First-principles data

C14 HfFe2 [P63/mmc] by r2SCAN -> density 11.06 g/cm³, energy above competing phases 12 meV/atom, cohesive energy 5.47 eV/atom, states at Fermi level 0.52 per eV per atom
wurtzite BeTe, spin polarisation off by r2SCAN+rVV10 -> density 5.03 g/cm³, cohesive energy 3.64 eV/atom [measured: BeTe (F-43m): density 5.09 g/cm³, cohesive energy 661 kJ/mol (heats of formation)]
Gd12Ta3VO28 [C2/m, No. 12] by r2SCAN -> density 8.27 g/cm³, energy above competing phases 28 meV/atom, cohesive energy 7.12 eV/atom
MgPd2Au [I4/mmm] by r2SCAN -> density 11.39 g/cm³, energy above competing phases -14 meV/atom, cohesive energy 3.87 eV/atom, states at Fermi level 0.24 per eV per atom